* Ag-Cu compound Ag3Cu4 (No. 146), palladium substitutional on copper (Pd_Cu) (site 1 of 2), 1 of 16 replaced: DFT (r2SCAN) substitution energy -0.50 eV
* Ga6Te5Se, mercury substitutional on gallium (Hg_Ga) (site 2 of 6) in a sheet, 1 of 18 replaced: DFT (r2SCAN) substitution energy 1.34 eV
* lead cadmium sulfide (Pb5CdS6) (No. 12), indium substitutional on lead (In_Pb) (site 3 of 3), 1 of 15 replaced: DFT (PBEsol) (remark: doubtful) substitution energy 0.39 eV
* titanium telluride (Ti5Te4) (No. 87), zirconium substitutional on titanium (Zr_Ti) (7-fold site), 1 of 15 replaced: MACE-MPA-0 (machine-learned potential) substitution energy -0.18 eV
* TiRh3 (Pm-3m), Ag substituting for Rh, 1 in 24: hybrid DFT (HSE06) substitution energy 1.36 eV
* famatinite Cu3SbS4 (I-42m), Au substituting for Sb, 1 in 4: DFT (LDA) (remark: doubtful: it includes the strain energy of another functional's geometry) substitution energy 1.20 eV
* tetragonal diplatinum silicide, manganese substitutional on silicon (Mn_Si), 1 of 8 replaced: DFT (PBEsol) (remark: doubtful: the cell's symmetry or starting geometry may have kept it from a lower structure) substitution energy 1.97 eV
* InAl2BP4 (No. 38), beryllium substitutional on boron (Be_B), 1 of 4 replaced: rMS-RPBEl (remark: doubtful: it includes the strain energy of another functional's geometry) substitution energy -1.17 eV
* magnesium tin zinc oxide (Mg3Sn2ZnO6) (No. 6), lead substitutional on tin (Pb_Sn) (site 1 of 2), 1 of 4 replaced: HSE06+D3(BJ) substitution energy 0.21 eV
* Pt3In2 (P63/mmc), Ag substituting for Pt, 1 in 24: DFT (r2SCAN) substitution energy 0.85 eV
* iron titanium silicide (Fe4TiSi3) (No. 123), arsenic substitutional on silicon (As_Si) (site 1 of 3), 1 of 12 replaced: PET-OMat-S (machine-learned potential) substitution energy 1.83 eV
* Ru-Ni-Al compound Ru6NiAl7 (No. 148), tin substitutional on aluminum (Sn_Al) (next to 2 Ni and 6 Ru), 1 of 14 replaced: hybrid DFT (HSE06) (remark: doubtful: it includes the strain energy of another functional's geometry) substitution energy 1.14 eV
* tantalum niobium molybdenum carbide (Ta4NbMo2C7) (No. 8), manganese substitutional on molybdenum (Mn_Mo) (site 1 of 2), 1 of 6 replaced: r2SCAN+rVV10 substitution energy 0.15 eV
* yttrium carbide (Y4C5) (No. 55), hafnium substitutional on yttrium (Hf_Y) (5-fold site), 1 of 16 replaced: r2SCAN+SOC (remark: doubtful: it includes the strain energy of another functional's geometry) substitution energy -0.42 eV
* kesterite CZTSe, rhenium substitutional on copper (Re_Cu) (site 1 of 2), 1 of 10 replaced: hybrid DFT (HSE06) (remark: doubtful: it includes the strain energy of another functional's geometry) substitution energy 4.38 eV
* gamma-gallium selenide, indium substitutional on gallium (In_Ga) (site 2 of 2), 1 of 14 replaced: r2SCAN+D3(BJ) substitution energy 0.15 eV